According to PBE0-D3(BJ)//ωB97X-D3(BJ), the reactant complex of the gas-phase protolysis IrF6 + HI → IrF5I + HF (quartet) (remark: not checked against measurements; strong spin-orbit coupling is left out) has an enthalpy at 298 K relative to the separated reactants of 5.9 kJ/mol.

At the r2SCAN+rVV10 level, the reaction SiH2Cl2(g) → SiH2Cl* + Cl* (dissociative adsorption) at the two atoms of one dimer (bare Si and bare Si) on H-precovered Si₀.₇₅Ge₀.₂₅(001)-(2×1), reaction site excepted (lateral cell area of 2.41 nm²) (remark: this method missed its lab check on barriers; one random arrangement of the alloy) shows an activation barrier (from the adsorbed state) of 0.05 eV, a transition-state energy (relative to the separated reactants) of -0.32 eV, a reverse barrier of 2.07 eV and an overall barrier (largest rise from any state to a later one) of 0.05 eV.

At the RPBE//rev-vdW-DF2 level, the reaction SiIN(CH3)2* → N(CH3)2* + SiI* on Si-terminated TaSi2(10-12) (remark: not checked against measurements) shows a reaction energy (each species adsorbed separately) of -0.28 eV.

At the CCSD(T)//ωB97X-D3(BJ) level, gaseous MgH(OiPr) (name: hydrido(isopropoxo)magnesium) (remark: not checked against measurements) shows a vertical ionization energy of 9.51 eV, an adiabatic ionization energy of 9.01 eV, an adiabatic electron affinity of 0.24 eV and an anion vertical detachment energy of 0.83 eV.

At the r2SCAN+rVV10 with HSE06 band edges level, nickel in an interstitial position (Niᵢ) in 2H-MoSe₂ (Δμi = 0 for all elements, relative to the elemental phases) (remark: a lower state may be missing; not checked against measurements) shows a formation energy with Fermi level in mid gap of 0.87 eV and a most stable charge with Fermi level in mid gap of 0.00 e.

At the rev-vdW-DF2 level, CO on O/Ir(211) at an O precoverage of 3.7 atoms/nm² (lateral cell area: 1.09 nm²) (remark: this method missed its lab check on clean surfaces) shows an adsorption energy (negative if bound) of -2.05 eV and a change in adsorption energy from the clean surface (positive if weaker) of 0.40 eV.

At the r²SCAN level, gold in an interstitial position (Auᵢ) in β-Si₃N₄ (total magnetic moment 1 μB for q = 0 and 0 μB for q = -1) (remark: such values missed their lab check) shows an emission width at 0 K (electron capture at charge 0) of 0.59 eV and an emission width at 0 K (hole capture at charge -1) of 0.57 eV.

According to r²SCAN, a free-standing [100] nanowire (d = 0.95 nm) of orthorhombic TiSi₂ [Fddd] (a shortest and c longest, Ti₈Si₁₆ per period, 24 atoms in total, 300 K, current parallel to the wire) (remark: not checked against measurements; partly reconstructed from the ideal cut; magnetic here, unlike the bulk, perhaps spuriously; functionals differ widely on its moments; its moments gain little, and may vanish with more k-points) has a ballistic conductance of 2.41 G₀, a ballistic conductance per cross-sectional area of 0.266 ×10¹⁵ S/m², a ratio to the bulk's ballistic conductance per area of 0.398, a ratio to the bulk's conductivity (at the same constant relaxation time) of 0.130 and a share of the ballistic conductance in the majority spin channel of 57 %.